DFT results

According to DFT (PBEsol), Sn4Zn3CuBa2 (space group C222, orthorhombic) has an electronic DOS in a window of about ±0.4 eV centered on the Fermi energy of 0.318 states/eV per atom.
At the DFT (PBEsol) level, As substituting for Se in Mg3HgSe4 (space group P-43m) (1 in 16) shows an energy of substitution of 2.60 eV.